Simulation summary

When GaMg2 (Pnma, no. 62) (compare: elements) is calculated with DFT (LDA), the DFT-LDA bandgap Eg is 0.00 eV.